Calculated properties

Ba3MgSr5 in Imm2, -0.75% isotropic strain within the (010) plane
functional: r²SCAN
longest distance from Mg to its first shell of neighbours: 3.933 Å
strain normal to the (010) plane: 0.756 %

MgS4Ta2 in Imm2
functional: HSE
longest distance from Mg to its first shell of neighbours: 2.616 Å

Mg2O7Ta2 in C2/m, -1.5% axial strain in the [100] direction
functional: r²SCAN
longest distance from Mg to its first shell of neighbours: 2.244 Å
mean transverse strain: 0.718 %

Cu4GeMg2S6Se2Si in Cm, pressure: 15 GPa
functional: r²SCAN
longest distance from Mg to its first shell of neighbours: 2.507 Å
change in volume: -14.94 %

Cd3Mg4MnS4Te4 in Cm, +4.5% axial strain in the [010] direction
functional: r²SCAN
longest distance from Mg to its first shell of neighbours: 2.797 Å
mean transverse strain: -1.673 %

Au2GaMg2 in Immm, +3% isotropic strain within the (010) plane
functional: r²SCAN
longest distance from Mg to its first shell of neighbours: 3.640 Å
strain normal to the (010) plane: -2.192 %

Al2Co6Mg3Si in Immm, pressure: 4.5 GPa
functional: r²SCAN
longest distance from Mg to its first shell of neighbours: 2.844 Å
change in volume: -2.595 %

GeMg2O6Si in P1, +0.75% axial strain in the [001] direction
functional: r²SCAN
longest distance from Mg to its first shell of neighbours: 2.310 Å
mean transverse strain: -0.527 %

As3CsCu2Mg2 in Pmmm
functional: r²SCAN
longest distance from Mg to its first shell of neighbours: 2.946 Å

HgMg6S2Te8Zn3 in Cm, +2% isotropic strain within the (100) plane
functional: HSE
longest distance from Mg to its first shell of neighbours: 2.803 Å
strain normal to the (100) plane: -1.106 %

AgCa4Mg3Sr4 in P1
functional: r²SCAN
longest distance from Mg to its first shell of neighbours: 3.890 Å

Mg3Al2SiO8 in Cm, +1% biaxial strain in the (010) plane
functional: r²SCAN
longest distance from Mg to its first shell of neighbours: 2.056 Å
strain normal to the (010) plane: -0.733 %

CdMgO6Sn4 in Pm, -1% isotropic strain within the (001) plane
functional: r2SCAN+D3(BJ)
longest distance from Mg to its first shell of neighbours: 2.020 Å
strain normal to the (001) plane: 1.310 %

high-pressure clinoenstatite (magnesium metasilicate), +2% isotropic strain within the (100) plane
functional: r²SCAN
longest distance from Mg to its first shell of neighbours: 2.494 Å
strain normal to the (100) plane: -0.514 %

MgO4Ti2 in Cmcm, -3% isotropic strain within the (001) plane
functional: r²SCAN
longest distance from Mg to its first shell of neighbours: 2.148 Å
strain normal to the (001) plane: 2.180 %

As2CdCoMgO8 in P1, +0.8% isotropic strain within the (001) plane
functional: GGA-PBEsol
longest distance from Mg to its first shell of neighbours: 2.147 Å
strain normal to the (001) plane: -0.449 %

wurtzite-derived Mg2N3P, -0.75% axial strain in the [001] direction
functional: HSE
longest distance from Mg to its first shell of neighbours: 2.138 Å
mean transverse strain: 0.197 %

Sn2MgO3 in Pmn21
functional: r²SCAN
longest distance from Mg to its first shell of neighbours: 1.924 Å

MgO12V5 in C2, -2% axial strain in the [100] direction
functional: HSE
longest distance from Mg to its first shell of neighbours: 2.174 Å
mean transverse strain: 0.633 %